Computed values

Task: estimate the HSE06 on r2SCAN geometries result for an In atom (neighbours O at 2.07, 2.07, 2.08 and 2.10 Å; nearest metal Zn at 3.09 Å; 2.3 Å from the defect) at an O vacancy with one H 3.2 Å away (charge 0; as H on metal; the missing O was bonded to 3 In and 1 Ga; the metals nearest to the vacant site are In at 1.9 Å, Zn at 2.1 Å, In at 2.3 Å, Ga at 3.0 Å and Ga at 3.5 Å) in amorphous InGaZnO4 of low density (5.53 g/cm³) (remark: not checked against measurements; a learned potential made the glass; this method's Ga and In couplings were 30 to 70% too small in two measured radicals; the isotropic part lacks core polarization; this form is never the stable one in HSE06).
Answer: ¹¹⁵In isotropic hyperfine coupling constant 464 MHz, ¹¹⁵In A-tensor principal value (smallest by absolute value) 455 MHz, ¹¹⁵In hyperfine interaction along the principal axis of second-strongest coupling 457 MHz and principal ¹¹⁵In hyperfine coupling constant of greatest magnitude 481 MHz